Computed values

Y₃ONSe₂ (space group C2/m, #12) | Boltzmann equation in r2SCAN | off-diagonal share of the lattice thermal conductivity at 300 K from r2SCAN Boltzmann transport: 4 % | isotropic average of the lattice thermal conductivity at 300 K at the r2SCAN level: 4.6 W m-1 K-1 | ratio of κL in the most conductive direction to that in the least conductive at 300 K (Boltzmann transport, r²SCAN): 1.88 | 300 K lattice thermal conductivity (LTC) in the lowest-κ direction from r2SCAN Boltzmann transport calculations: 3.48 W m-1 K-1 | average phonon linewidth-to-frequency ratio at 300 K from the Boltzmann transport equation with r2SCAN: 1.2 %
TiLi₈S₆ (space group P6₃cm, #185) | Boltzmann equation in r2SCAN | off-diagonal share of the lattice thermal conductivity at 300 K from r2SCAN Boltzmann transport: 10 % | isotropic average of the lattice thermal conductivity at 300 K at the r2SCAN level: 3.7 W m-1 K-1 | ratio of κL in the most conductive direction to that in the least conductive at 300 K (Boltzmann transport, r²SCAN): 1.15 | 300 K lattice thermal conductivity (LTC) in the lowest-κ direction from r2SCAN Boltzmann transport calculations: 3.33 W m-1 K-1 | average phonon linewidth-to-frequency ratio at 300 K from the Boltzmann transport equation with r2SCAN: 2.5 %
PbCl2-type ThS2 (space group Pnma) | DFT (r2SCAN) | off-diagonal share of the lattice thermal conductivity at 300 K from r2SCAN Boltzmann transport: 7 % | lattice thermal conductivity anisotropy κ_max/κ_min at 300 K (r2SCAN): 1.2 | smallest principal value of the lattice thermal conductivity tensor at 300 K calculated with the r²SCAN functional: 2.26 W m-1 K-1 | r2SCAN average phonon linewidth-to-frequency ratio at 300 K: 2.2 % | r2SCAN-BTE phonon thermal conductivity at 300 K, maximised over all directions: 2.81 W m-1 K-1 | Λ50 at 300 K (phonon BTE, r2SCAN): 21.7 nm
BaNaBr₃ (space group Cmcm, #63) | DFT (r2SCAN) | off-diagonal share of the lattice thermal conductivity at 300 K from r2SCAN Boltzmann transport: 22 % | ratio of κL in the most conductive direction to that in the least conductive at 300 K (Boltzmann transport, r²SCAN): 1.70 | 300 K lattice thermal conductivity (LTC) in the lowest-κ direction from r2SCAN Boltzmann transport calculations: 0.45 W m-1 K-1 | average phonon linewidth-to-frequency ratio at 300 K from the Boltzmann transport equation with r2SCAN: 7.0 % | r2SCAN-BTE phonon thermal conductivity at 300 K, maximised over all directions: 0.76 W m-1 K-1 | Λ50 at 300 K (phonon BTE, r2SCAN): 5.2 nm
Sc₂O₃ (space group R3̄c, #167) | Boltzmann equation in r2SCAN | off-diagonal share of the lattice thermal conductivity at 300 K from r2SCAN Boltzmann transport: 3 % | isotropic average of the lattice thermal conductivity at 300 K at the r2SCAN level: 15.5 W m-1 K-1 | ratio of κL in the most conductive direction to that in the least conductive at 300 K (Boltzmann transport, r²SCAN): 1.00 | 300 K lattice thermal conductivity (LTC) in the lowest-κ direction from r2SCAN Boltzmann transport calculations: 15.52 W m-1 K-1 | average phonon linewidth-to-frequency ratio at 300 K from the Boltzmann transport equation with r2SCAN: 1.4 % [measured: Sc2O3 (Ia-3): thermal conductivity 16.5 W/(m K) (single crystal)]
Ta₃N₅ (space group Cmcm, #63) | DFT (r2SCAN) | off-diagonal share of the lattice thermal conductivity at 300 K from r2SCAN Boltzmann transport: 3 % | ratio of κL in the most conductive direction to that in the least conductive at 300 K (Boltzmann transport, r²SCAN): 1.50 | 300 K lattice thermal conductivity (LTC) in the lowest-κ direction from r2SCAN Boltzmann transport calculations: 10.98 W m-1 K-1 | average phonon linewidth-to-frequency ratio at 300 K from the Boltzmann transport equation with r2SCAN: 1.9 % | r2SCAN-BTE phonon thermal conductivity at 300 K, maximised over all directions: 16.51 W m-1 K-1 | Λ50 at 300 K (phonon BTE, r2SCAN): 78.5 nm
Ta₂SrO₆ (space group Pnma, #62) | Boltzmann equation in r2SCAN | off-diagonal share of the lattice thermal conductivity at 300 K from r2SCAN Boltzmann transport: 11 % | isotropic average of the lattice thermal conductivity at 300 K at the r2SCAN level: 5 W m-1 K-1 | 300 K lattice thermal conductivity (LTC) in the lowest-κ direction from r2SCAN Boltzmann transport calculations: 3.54 W m-1 K-1 | average phonon linewidth-to-frequency ratio at 300 K from the Boltzmann transport equation with r2SCAN: 2.1 %
La₂O₂CN₂ (space group P3̄m1, #164), temperature: 300 | DFT (r2SCAN) | off-diagonal share of the lattice thermal conductivity at 300 K from r2SCAN Boltzmann transport: 4 % | τ_4ph⁻¹/τ_tot⁻¹ for heat-carrying modes (r2SCAN-BTE, T = 300 K): 17 %
Tm2S3 (space group P21/m) | Boltzmann equation in r2SCAN | off-diagonal share of the lattice thermal conductivity at 300 K from r2SCAN Boltzmann transport: 7 % | directionally averaged lattice thermal conductivity κL at 300 K from the r2SCAN phonon BTE: 2.83 W m-1 K-1 | lattice thermal conductivity anisotropy κ_max/κ_min at 300 K (r2SCAN): 2.1 | smallest principal value of the lattice thermal conductivity tensor at 300 K calculated with the r²SCAN functional: 1.88 W m-1 K-1 | r2SCAN average phonon linewidth-to-frequency ratio at 300 K: 1.9 %
monoclinic ZnSiO₃ pyroxene | Boltzmann equation in r2SCAN | off-diagonal share of the lattice thermal conductivity at 300 K from r2SCAN Boltzmann transport: 17 % | directionally averaged lattice thermal conductivity κL at 300 K from the r2SCAN phonon BTE: 3.42 W m-1 K-1
FePS (space group P21/c) | Boltzmann equation in r2SCAN | off-diagonal share of the lattice thermal conductivity at 300 K from r2SCAN Boltzmann transport: 0.0 % | directionally averaged lattice thermal conductivity κL at 300 K from the r2SCAN phonon BTE: 64.18 W m-1 K-1
ScKO₂ (space group R3̄m, #166) | Boltzmann equation in r2SCAN | off-diagonal share of the lattice thermal conductivity at 300 K from r2SCAN Boltzmann transport: 2 % | isotropic average of the lattice thermal conductivity at 300 K at the r2SCAN level: 9.95 W m-1 K-1 | ratio of κL in the most conductive direction to that in the least conductive at 300 K (Boltzmann transport, r²SCAN): 1.58 | 300 K lattice thermal conductivity (LTC) in the lowest-κ direction from r2SCAN Boltzmann transport calculations: 7.18 W m-1 K-1 | average phonon linewidth-to-frequency ratio at 300 K from the Boltzmann transport equation with r2SCAN: 1.9 %